DFT results

Crystal; Case; Method; Remark; Reaction energy (final less initial state) [eV]
V_O near the orthorhombic Hf₀.₅Zr₀.₅O₂(100)/amorphous Al₂O₃ interface; 0.1 Å into the orthorhombic Hf0.5Zr0.5O2 from interface 2, total charge +1, reaction: H in the O vacancy → the vacancy + H on a nearby anion; HISS; "one path at one site in one model; the reactants have a lower arrangement; the products have a lower arrangement; not checked against measurements"; 2.63
oxygen vacancy near the interface of a HfO₂/SiO₂ bilayer on (001)-oriented Si₀.₅Ge₀.₅ strained to the lattice parameter of Si; 0.3 Å into the Si0.5Ge0.5 from interface 1, the upper (001) face of Si0.5Ge0.5 against SiO2, total charge 0, reaction: Si-Si + HF → Si-F + H-Si; r²SCAN; "one path at one site in one model; an end point may not be fully relaxed; the path dips below its start; not checked against measurements"; -0.81
a Ga dangling bond (backed by two As and one O) near the interface of Al2O3 on Ga-terminated GaAs(001); 0.8 Å into the GaAs from interface 1, the upper cation-terminated (001) face of GaAs against Al2O3, total charge 0, reaction: among the atoms of Ga• + HF, a step that breaks As-Ga, Al-O and F-H and forms Al-F; HISS; "one path at one site in one model; an end point may not be fully relaxed; not checked against measurements"; -1.10
O-Hf3 dangling bond near the amorphous-HfO₂/monolayer-MoS₂ heterointerface; 1.4 Å into the amorphous HfO2 from interface 2, total charge 0, reaction: O-H + H′2 → O-H′ + HH′; HISS; "one path at one site in one model; not checked against measurements"; 0.00
O-vacancy defect near the interface between Si₄O₅N₂ and Si(001); 0.8 Å into the amorphous Si4O5N2 from interface 1, total charge 0, reaction: among the atoms of Si-Si + HF, a step that breaks F-H and forms Si-F and Si-H; HISS; "one path at one site in one model; an end point may not be fully relaxed; may include a change elsewhere in the stack; the products have a lower arrangement; not checked against measurements"; -3.33
silicon dangling bond back-bonded to three carbon atoms near the interface of SiO₂ with the (11̄00) face of 4H-SiC; 0.2 Å into the 4H-SiC from interface 1, total charge 0, reaction: Si• + HF → Si-F + H; HSE06; "one path at one site in one model; the released atom ends up bonded, not free; the products have a lower arrangement; not checked against measurements"; 0.07
near-interface indium dangling bond (backed by two phosphorus atoms and one oxygen atom) in a stack of Al₂O₃ on indium-terminated InP(001); 0.4 Å into the InP from interface 2, the lower cation-terminated (001) face of InP against Al2O3, total charge +1, reaction: In-H + H in a bond of the channel → bare In + H2; HISS; "one path at one site in one model; the atom ends bonded to another, not bare; the bonds that change differ from those named; the reactants have a lower arrangement; not checked against measurements"; -0.83
oxygen vacancy (V_O) in the vicinity of the Al₂O₃/Al₀.₂₅Ga₀.₇₅N(0001) interface; 1.1 Å into the amorphous Al2O3 from interface 1, the Ga face, (0001), of Al0.25Ga0.75N against Al2O3, total charge 0, reaction: the O vacancy + H2 → 2 H on its cations; RPBE; "one path at one site in one model; the start was held apart, and is no minimum; not checked against measurements"; -1.87